Calculated properties

Crystal & Case & Functional & Remark & Arrhenius activation energy for molecular desorption (250 °C) [eV] & log10(k_des/s⁻¹) for molecular desorption at 150 °C & log10(k_des/s⁻¹) for molecular desorption at 250 °C & log10(k_des/s⁻¹) for molecular desorption at 350 °C & log10(k_des/s⁻¹) for molecular desorption at 450 °C \\
\hline
amorphous HfO2 with 6.7 OH/nm² & H2O adsorbed on a full inhibitor layer of benzotriazole (bound by benzotriazole + OH* → C6H4N3* + H2O; 4.2 per nm²), lateral cell area: 1.19 nm² & transition-state theory on ωB97M-V//r2SCAN+rVV10 & r2SCAN+rVV10 missed its lab check on layers' densities and losses; one patch of a glass that a learned potential made & 0.98 & 4.9 & 7.2 & 8.7 & 9.7 \\